First-principles data

Crystal & Symmetry & System & Functional & Remark & Substitution energy [eV] \\
\hline
Mg₃CdZn₂Te₆ & #1 & antimony on the tellurium site (SbTe) (site 5 of 6), 1/24 substitution & r²SCAN & - & 2.2 \\
titanite-type CaGe2O5 & C2/c & Zn substituting for Ca, 1 in 4 & HSE & - & 4.4 \\
CdSiP2 & I-42d & Ge substituting for Cd, 1 in 10 & r²SCAN & - & 2.0 \\
ScHfMn4 & F-43m & Fe substituting for Mn, 1 in 16 & GGA-PBEsol & - & -0.1 \\
ordered Hf₀.₁₂₅Zr₀.₈₇₅N & #12 & carbon on the nitrogen site (CN) (site 4 of 4), 1/24 substitution & GGA-PBEsol & - & 1.5 \\
BaSbAs₂ & #12 & indium on the antimony site (InSb), 1/8 substitution & GGA-PBEsol & - & 0.4 \\
scheelite calcium tungstate & - & ruthenium on the calcium site (RuCa), 1/8 substitution & optPBE-vdW & doubtful: it includes the strain energy of another functional's geometry & 9.0 \\
Sc₅CoZn₄ & #123 & mercury on the zinc site (HgZn) (8-fold site), 1/16 substitution & GGA-PBEsol & - & -0.2 \\